Simulation summary

## rubidium-intercalated graphite (RbC$_{8}$), -2.25% uniaxial deformation along [010]
r²SCAN results
volume: 13.1 Å³/atom

## Ca$_{3}$SiSe (P3m1, No. 156)
PET-OMat-S (machine-learned potential) results
volume: 29.0 Å³/atom